First-principles data

r²SCAN+U gives perovskite GdTiO$_{3}$ a net magnetization of 1.20 μB per atom. Experimentally, GdTiO3 (Pnma) has a saturation moment per atom of 1.16 μB (at high field, magnetization).